DFT results

With DFT-r2SCAN, we obtain for GaPdMg2 (P2_1/m) a spectral width of the indefinite-permittivity range of 0.00 eV and a mean imaginary part of the interband dielectric function from 800 to 2500 nm of 51. Calculations on AuAgPdCa (I-4m2) with DFT-r2SCAN yield a spectral width of the indefinite-permittivity range of 0.00 eV and a mean imaginary part of the interband dielectric function from 800 to 2500 nm of 23. Calculations on Sn4Au2Ca3 (C2/m) with DFT-r2SCAN yield a spectral width of the indefinite-permittivity range of 0.00 eV and a mean imaginary part of the interband dielectric function from 800 to 2500 nm of 27. With DFT-r2SCAN, we obtain for CuRu2Sc4 (R-3m) a spectral width of the indefinite-permittivity range of 0.00 eV and a mean imaginary part of the interband dielectric function from 800 to 2500 nm of 39. Calculations on ZrSbSe4 (C2/m) with r²SCAN+rVV10 yield a spectral width of the indefinite-permittivity range of 0.38 eV and a mean imaginary part of the interband dielectric function from 800 to 2500 nm of 4.3. With DFT-r2SCAN, we obtain for In5Ir2La4 (P2/m) a spectral width of the indefinite-permittivity range of 0.00 eV and a mean imaginary part of the interband dielectric function from 800 to 2500 nm of 42. Calculations on Ga6AgCu6 (Immm) with DFT-r2SCAN yield a spectral width of the indefinite-permittivity range of 0.00 eV and a mean imaginary part of the interband dielectric function from 800 to 2500 nm of 75. With DFT-r2SCAN, we obtain for Zn2ScGe (P4/mmm) a spectral width of the indefinite-permittivity range of 0.00 eV and a mean imaginary part of the interband dielectric function from 800 to 2500 nm of 22. Calculations on MoIr2Zn (P4/mmm) with DFT-r2SCAN yield a spectral width of the indefinite-permittivity range of 0.00 eV and a mean imaginary part of the interband dielectric function from 800 to 2500 nm of 29. Calculations on ScMg3Ag2 (P63/mmc) with DFT-r2SCAN yield a spectral width of the indefinite-permittivity range of 0.00 eV and a mean imaginary part of the interband dielectric function from 800 to 2500 nm of 36. With DFT-r2SCAN, we obtain for Ir3NiSi2 (P-4m2) a spectral width of the indefinite-permittivity range of 0.00 eV and a mean imaginary part of the interband dielectric function from 800 to 2500 nm of 36. With DFT-r2SCAN, we obtain for SrBiPtO6 (P312) a spectral width of the indefinite-permittivity range of 0.17 eV and a mean imaginary part of the interband dielectric function from 800 to 2500 nm of 1.9. With DFT-r2SCAN, we obtain for CaLaPt8B2 (P6/mmm) a spectral width of the indefinite-permittivity range of 0.00 eV and a mean imaginary part of the interband dielectric function from 800 to 2500 nm of 41. Calculations on Ga3Y2Si2 (C2/m) with DFT-r2SCAN yield a spectral width of the indefinite-permittivity range of 0.00 eV and a mean imaginary part of the interband dielectric function from 800 to 2500 nm of 42. Calculations on Ga4ScSr (P6/mmm) with DFT-r2SCAN yield a spectral width of the indefinite-permittivity range of 0.24 eV and a mean imaginary part of the interband dielectric function from 800 to 2500 nm of 21. Calculations on GaNi4Mn3 (I4/mmm) with DFT-r2SCAN yield a spectral width of the indefinite-permittivity range of 0.00 eV and a mean imaginary part of the interband dielectric function from 800 to 2500 nm of 15. Calculations on Sr2AuGa7 (P-4m2) with DFT-r2SCAN yield a spectral width of the indefinite-permittivity range of 0.00 eV and a mean imaginary part of the interband dielectric function from 800 to 2500 nm of 26. Calculations on AuCu6Ge2 (Immm) with DFT-r2SCAN yield a spectral width of the indefinite-permittivity range of 0.00 eV and a mean imaginary part of the interband dielectric function from 800 to 2500 nm of 50. With DFT-r2SCAN, we obtain for Ga7Pd5Y (Imm2) a spectral width of the indefinite-permittivity range of 0.00 eV and a mean imaginary part of the interband dielectric function from 800 to 2500 nm of 53. Calculations on Y2LaTe3 (Immm) with r²SCAN+rVV10 yield a spectral width of the indefinite-permittivity range of 0.00 eV and a mean imaginary part of the interband dielectric function from 800 to 2500 nm of 11. With DFT-r2SCAN, we obtain for Ga3ZnNb12 (Pmmm) a spectral width of the indefinite-permittivity range of 0.00 eV and a mean imaginary part of the interband dielectric function from 800 to 2500 nm of 48. Calculations on Sn5RhCa (P4/mmm) with DFT-r2SCAN yield a spectral width of the indefinite-permittivity range of 0.00 eV and a mean imaginary part of the interband dielectric function from 800 to 2500 nm of 55. Calculations on Zn8Au3Cu (Fmmm) with DFT-r2SCAN yield a spectral width of the indefinite-permittivity range of 0.00 eV and a mean imaginary part of the interband dielectric function from 800 to 2500 nm of 36. With DFT-r2SCAN, we obtain for Pt3CaP (P4mm) a spectral width of the indefinite-permittivity range of 0.00 eV and a mean imaginary part of the interband dielectric function from 800 to 2500 nm of 24.